Calculated properties

β-GeS2 by r2SCAN+rVV10 → calculated bandgap 2.72 eV; vs lab value: GeS2 (phase not stated): band gap 3.4 eV
WN2 (space group Fd-3m), (100) surface, ending in half a plane of N over W by r2SCAN meta-GGA → direction-averaged surface stress (tensile positive) 0.7 N/m
(0001) Y8SiSe4S3 surface (space group R-3m), 4 Y termination above SiS3 by r2SCAN meta-GGA → workfunction 3.71 eV
ScGe (space group Cmcm), dilute Cu impurity by r2SCAN meta-GGA (remark: it replaces Ge; with a chemical potential of -0.61 eV for the replaced atom) → E_sol relative to the pure solute element 0.55 eV
(22-1) beta-OsP4 surface, 2 P termination above Os3P8, from the bulk band edges by HSE06 hybrid DFT → electron affinity 3.67 eV
Cs2NaErCl6 (space group Fm-3m), Ho on Na's site by r2SCAN+rVV10 with HSE06 band edges → zero-phonon line (ZPL) for hole capture at q = +1 4.96 eV, reorganization energy for hole capture by the q = +1 defect 0.65 eV, mean phonon energy ħω for hole capture at q = +1 34 meV, lower bound on the electron–phonon coupling strength (Huang–Rhys S) for hole capture at defect charge +1 19.2, classical barrier for nonradiative hole capture in charge state +1 7.16 eV, free-to-bound emission peak (radiative hole capture, initial q = +1) 4.31 eV
TiRuO4 (space group Cmmm), (100) surface, ending in O over TiRuO2 by r2SCAN meta-GGA → outward displacement of the outermost O atoms relative to the slab centre 0.04 Å
GdAlxSc1−xO3 (x = 0.125) (space group Pnma), configurationally random alloy by r2SCAN meta-GGA → site-averaged size of the atomic-sphere spin moment on gadolinium 6.85 μ_B
Sr2CdI6 (space group P-31m) by r2SCAN+rVV10 → calculated direct band gap 2.85 eV, calculated band gap in the presence of spin-orbit coupling 2.60 eV
(0001) TiNb3S6 surface (space group P6322), a half-occupied layer of Ti termination above 3 S by r2SCAN meta-GGA → direction-averaged surface stress (tensile positive) -0.1 N/m
Mn2Ga2Ge (space group C2/m), (001) surface, ending in Ga over Mn by r2SCAN meta-GGA → direction-averaged surface stress (tensile positive) 0.9 N/m
SrCuInS3 (space group P21/m), La_Sr by HSE06 hybrid DFT (remark: further charges may be stable) → (+/-) charge transition level above the VBM 1.60 eV, (+/-) charge transition level below the CBM 0.06 eV
Ag2BiSbSe4 (space group Imma), V_Sb, in the growth that favours it most by r2SCAN with HSE06 band edges → ΔHf (EF = E_VBM + Eg/2) -0.61 eV
HgIn4As4Se (space group R3m), In vacancy, site 3a at 0 0 0.6 by HSE06 hybrid DFT → (+/0) charge transition level above the VBM 0.30 eV, (+/0) charge transition level below the CBM 0.00 eV
Zn2GaPN4 (space group I-4), N_Ga by HSE06 hybrid DFT → (2+/+) charge transition level above the VBM 0.49 eV, (2+/+) charge transition level below the CBM 3.39 eV, (+/0) charge transition level above the VBM 0.98 eV, (+/0) charge transition level below the CBM 2.90 eV, (0/-) charge transition level above the VBM 2.22 eV, (0/-) charge transition level below the CBM 1.66 eV
β-PbO (space group Pbcm), Tl on Pb's site by HSE06 hybrid DFT → (+/-) charge transition level above the VBM 0.99 eV, (+/-) charge transition level below the CBM 1.97 eV